Task: estimate the PBE force theorem, mean field result for hexagonal Lu₆VSb₂ (P6̄2m, no. 189) (transition: Curie).
Answer: Curie point from molecular-field theory with force-theorem exchange constants 95 K

Task: estimate the PBE force theorem, mean field result for tetragonal manganese dihydride (MnH₂) (I4/mmm, no. 139) (transition: Curie).
Answer: Curie point from molecular-field theory with force-theorem exchange constants 1340 K

Q: What does PBE force theorem, mean field give for cubic ZnMn₂Se₄ (Fd3̄m, no. 227) (transition: Curie)?
A: The Curie point from molecular-field theory with force-theorem exchange constants is 274 K.

Q: What does PBE force theorem, mean field give for monoclinic CuFeF₆ (P2₁/c, no. 14) (transition: Curie)?
A: The Curie point from molecular-field theory with force-theorem exchange constants is 905 K.

Q: What does PBE force theorem, mean field give for tetragonal Mn₂Co₃NiGe₂ (I4̄2d, no. 122) (transition: Curie)?
A: The Curie point from molecular-field theory with force-theorem exchange constants is 1156 K.

Q: What does PBE force theorem, mean field give for schreibersite (triiron phosphide) (transition: Curie)?
A: The Curie point from molecular-field theory with force-theorem exchange constants is 1323 K.

Q: What does PBE force theorem, mean field give for L21 Co₂HfSi (transition: Curie)?
A: The Curie point from molecular-field theory with force-theorem exchange constants is 582 K.

Q: What does PBE force theorem, mean field give for monoclinic LiCo₅ (C2/m, no. 12) (transition: Curie)?
A: The Curie point from molecular-field theory with force-theorem exchange constants is 1719 K.

Q: What does PBE force theorem, mean field give for triclinic Cu₅F₁₄ (P1̄, no. 2) (transition: Curie)?
A: The Curie point from molecular-field theory with force-theorem exchange constants is 402 K.

Q: What does PBE force theorem, mean field give for Hf2MnFe3 (P63/mmc) (transition: Curie)?
A: The Curie point from molecular-field theory with force-theorem exchange constants is 1027 K.

Task: estimate the PBE force theorem, mean field result for MnF3 (C2/c) (transition: Curie).
Answer: Curie point from molecular-field theory with force-theorem exchange constants 167 K

Q: What does PBE force theorem, mean field give for tetragonal Fe₆GaAl (P4/mmm, no. 123) (transition: Curie)?
A: The Curie point from molecular-field theory with force-theorem exchange constants is 1734 K.

Task: estimate the PBE force theorem, mean field result for rhombohedral Y₂Co₁₅Al₂ (R3̄m, no. 166) (transition: Curie).
Answer: Curie point from molecular-field theory with force-theorem exchange constants 1143 K

Q: What does PBE force theorem, mean field give for half-Heusler TiFeSb (transition: Curie)?
A: The Curie point from molecular-field theory with force-theorem exchange constants is 424 K.